ZnCo2ZrHf (Imm2), +2.25% uniaxial strain parallel to [010]
functional: HSE06
density of states within about 0.2 eV of the Fermi level: 0.541 states/eV per atom
energy relative to the unstrained cell: 4.899 meV/atom
uniaxial stress, positive in tension: 4.527 GPa

RuCoNi2Si8 (P4/mmm)
functional: PBEsol
lowest optical phonon at the zone centre (negative if imaginary): 150.9 cm⁻¹
resistivity from phonons at 300 K (in the basal plane): 27.63 μΩ cm
resistivity from phonons at 300 K (along c): 28.58 μΩ cm
electron-phonon coupling constant λ: 0.670
electrons' mean free path at 300 K: 6.386 nm